First-principles data

Task: estimate the r2SCAN+D4 result for NbTeSe (space group #11).
Answer: net spin moment 0.00 μB per atom

Task: estimate the r²SCAN result for Gd$_2$Si$_2$O$_7$ (space group #62).
Answer: bulk modulus K 117 GPa

Q: What does HSE give for Ba3Hf2O7 (space group I4/mmm)?
A: The computed band gap is 5.19 eV.

Q: What does r²SCAN give for MnFe4Si3 (space group Amm2)?
A: The V/N is 11.6 Å3/atom.

Task: estimate the r2SCAN+U result for Ca$_7$Ni$_{12}$MnO$_{32}$ (space group #8) (remark: the magnetic order is undecided).
Answer: net spin moment 0.10 μB per atom

Q: What does r²SCAN give for V$_{\mathrm{Zn}}^{×}$ in ilmenite ZnSnO$_3$?
A: The M$_{tot}$(with vacancy) − M$_{tot}$(pristine) is 2 μ_B.

Q: What does r²SCAN give for PrCrGe$_3$ (space group #194)?
A: The ΔE$_f$ is -0.44 eV/atom.

Q: What does the study of doping limits (r2SCAN, against HSE06's band edges) give for CuHg$_2$InS$_4$ (space group #31)?
A: The n-type Fermi-level pinning position below the conduction band edge is -0.232 eV and the p-type doping limit above the VBM is 0.44 eV.

Q: What does band alignment in G0W0 (on r2SCAN's bands) give for the (100) PrSbO$_4$ surface (space group #14) (remark: about 1.2 eV more on a face of like energy; 4f levels left out)?
A: The G0W0 ionization potential is 7.40 eV, the G0W0 electron affinity is 2.80 eV, the G0W0 valence band offset (hole barrier) from rutile TiO$_2$ is -0.78 eV and the lowest carrier injection barrier from rutile-phase TiO$_2$ in one-shot GW is -0.78 eV.

Task: estimate the r2SCAN+rVV10 result for the (101) surface of LiAlTe2 (space group I-42d) (remark: from the mean of two faces 0.9 eV apart; about 0.3 eV more on a face of like energy).
Answer: depth of the conduction band minimum below the vacuum level in semilocal DFT 2.94 eV and depth of the valence band maximum below the vacuum level in semilocal DFT 5.61 eV

Task: estimate the r²SCAN result for LaGdAl$_4$ (space group #216).
Answer: elastic shear modulus 57 GPa and elastic modulus (E) 137 GPa

Task: estimate the r²SCAN result for the (11$\bar{2}$0) ScFe$_6$Sn$_6$ surface (space group #191).
Answer: WF 4.04 eV

Q: What does the study of a defect (r2SCAN+rVV10, against HSE06's band edges) give for Au$_{\mathrm{Pb}}$ in orthorhombic PbO?
A: The energy of formation of the defect with the Fermi energy at the gap centre, in the growth limit that favours it is 1.95 eV.

Task: estimate the r²SCAN result for the (10$\bar{1}$) CuZnZrTe$_3$ surface (space group #12).
Answer: WF 4.06 eV

Task: estimate the r²SCAN result for Tl$_2$HfTe$_3$ (space group #11).
Answer: V/N 34.2 Å3/atom

Task: estimate the r2SCAN+rVV10 result for Ga$_{\mathrm{i}}$ in TlTb$_5$Te$_4$ (space group #87) (remark: 4f moments left out).
Answer: E$_{bind}$ (single Ga interstitial) -2.42 eV, ΔV on adding one Ga atom 25.7 Å^3 and Ga-induced change in net cell magnetic moment (one atom added) 0.00 μ_B

Task: estimate the r²SCAN result for interstitial Al in Hf4CN3 (space group R-3m).
Answer: Al-induced change in net cell magnetic moment (one atom added) 0.00 μ_B

Task: estimate the HSE result for RaSrV4N8 (space group P-31m).
Answer: computed band gap 2.22 eV

Task: estimate the r²SCAN result for Ti7Ta8CoC16 (space group P-1).
Answer: V/N 10.6 Å3/atom

Task: estimate the HSE result for BaGe$_7$P$_{12}$ (space group #148).
Answer: computed direct band gap 1.08 eV

Task: estimate the r2SCAN+rVV10 result for the (100) surface of LaSe2 (space group P21/c).
Answer: ionization potential (IP) 5.31 eV

Q: What does HSE give for Zr$_3$TiO$_8$ (space group #121)?
A: The computed band gap is 5.20 eV.

Q: What does r²SCAN give for Ta$_2$Al$_4$C$_5$ (space group #166)?
A: The bulk modulus K is 223 GPa.

Task: estimate the HSE result for HgIn$_4$P$_4$S (space group #160).
Answer: computed direct band gap 1.17 eV